DFT results

At the RPBE on rescaled r²SCAN geometries level, the Zr_Cu-O_i pair in Cu (#225) (108-atom host supercell) (remark: not checked against measurements; only an order of magnitude, with no vibrational entropy) shows a log₁₀ K_pair at 100 °C (dilute-limit equilibrium ratio of pair concentration to the product of isolated-solute concentrations, all per host atom) of 16.5 and a log₁₀ K_pair at 400 °C (dilute-limit equilibrium ratio of pair concentration to the product of isolated-solute concentrations, all per host atom) of 9.5. According to scalar-relativistic ωB97M-V, a two-atom system of uncharged Ar and Mn in free space (lowest-lying state found, measured from the free-atom dissociation limit) (remark: not checked against measurements) has an energy relative to the separated atoms at R = 0.5 Å of 893.3 eV, an energy relative to the separated atoms at R = 0.6 Å of 522.7 eV, an energy relative to the separated atoms at R = 0.7 Å of 300.5 eV, an energy relative to the separated atoms at R = 0.8 Å of 175.4 eV, an energy relative to the separated atoms at R = 0.9 Å of 110.3 eV and an energy relative to the separated atoms at R = 1 Å of 74.29 eV.